Computed values

We ran r2SCAN+rVV10 on Pd₂Au₃In₃(0001) surface in P6̄2m and found that its vacuum work function is 4.41 eV. We ran DFT-r2SCAN on NiIrSi(110) surface in F4̄3m (without spin polarization) and found that its vacuum work function is 5.05 eV. We ran DFT-r2SCAN on Sc₂B₃C₂(111) surface in Cmmm and found that its vacuum work function is 3.34 eV. When Sr₃Ag₄Ga₄(100) surface in Immm is calculated with DFT-r2SCAN, the vacuum work function is 3.31 eV. When the (411) surface of TaNb4Ge3 in I4/mcm is calculated with DFT-r2SCAN, the vacuum work function is 4.06 eV. When Ca₂PbGe₂(100) surface in P4/mbm is calculated with DFT-r2SCAN, the vacuum work function is 3.03 eV. We ran DFT-r2SCAN on Heusler ScPd₂Al(331) surface and found that its vacuum work function is 3.67 eV. When Ba₃Zn₂Sb₄(101̄) surface in C2/m is calculated with r2SCAN+rVV10, the vacuum work function is 3.58 eV. When Mg₄Au₂In₅(101̄) surface in P2/m is calculated with DFT-r2SCAN, the vacuum work function is 4.29 eV. We ran DFT-r2SCAN on FeNi₈(211) surface in I4/mmm and found that its vacuum work function is 4.41 eV. We ran r2SCAN+rVV10 on Ta₂TeSe₂(101̄) surface in P2₁/m and found that its vacuum work function is 4.53 eV. We ran DFT-r2SCAN on Ti₃Ta₂C₄(101) surface in C2/m and found that its vacuum work function is 3.70 eV.